Calculated properties

r-boron nitride (space group R3m), sheet, 1 monolayer | LDA (VWN) | conduction-band effective mass 0.92 m_e